Simulation summary

## TiWO4 in P2/m
r²SCAN+U results
energy of formation: -2.63 eV per atom

## Ca(O2)2 in P2/m
r²SCAN+rVV10 results
calculated least direct gap: 0.91 eV

## BaMg3Pt2 in C2/m
r2SCAN meta-GGA results
volume: 23.3 Å³ per atom

## SrNiF4 in Cmc2_1
r²SCAN+U results
mean electron mass: 14.00 electron masses

## K2NaTlAs2 in Ibam
r²SCAN with spin–orbit coupling results
valence spin splitting: 0.00 meV
valence spin splitting coefficient α: 0.00 eV Å
conduction spin splitting: 0.00 meV
conduction spin splitting coefficient α: 0.00 eV Å

## Ca2ZrTiSi2O10 in P-1
r2SCAN meta-GGA results
distance to the next valence band: 0.06 eV

## Ca2GdSbO6 in Pc
r²SCAN shifted to the HSE06 gap results
refractive index at 589 nm (nearly perpendicular to the ab plane): 1.90
refractive index at 589 nm (along b): 1.93
refractive index at 589 nm (at 7° from a): 1.93

## Cu2Ag5Au4 in P2/m
r2SCAN meta-GGA results
states at Fermi level with spin-orbit coupling: 0.26 per eV per atom

## Y5O4F7 in Aea2
r2SCAN meta-GGA results
mean Bader basin volume (Y): 12.1 Å³
mean Bader basin volume (O): 14.1 Å³
mean Bader basin volume (F): 12.9 Å³

## La2ZnCoO6 in R-3
r²SCAN+U results
field gradient Vzz (La): 7.60 ×10²¹ V/m²
field gradient's asymmetry (La): 0.00
quadrupole coupling size (La): 37.8 MHz
highest NQR line (La): 8.11 MHz
field gradient Vzz (Zn): 0.74 ×10²¹ V/m²
field gradient's asymmetry (Zn): 0.00

## Sr3Au4 in R-3
r2SCAN meta-GGA results
mean Bader basin volume (Sr): 19.0 Å³
mean Bader basin volume (Au): 32.7 Å³

## Cs8Ta6O19 (caesium hexatantalate) in I4/m
r2SCAN meta-GGA results
elastic constant (C11): 38.0 GPa
elastic constant (C12): 12.8 GPa
elastic constant (C13): 26.5 GPa
elastic constant (C33): 47.9 GPa
elastic constant (C44): 7.9 GPa
elastic constant (C66): 8.8 GPa